| Formula | Symmetry | Case | Functional | Result |
|---|---|---|---|---|
| Ni7(TeO3)6Cl2 | R-3 | - | r2SCAN+U | net spin moment 0.00 μB/atom |
| perovskite YGaO3 | Pnma | non-spin-polarized | r2SCAN+U | mean atomic volume 11.0 A^3/atom |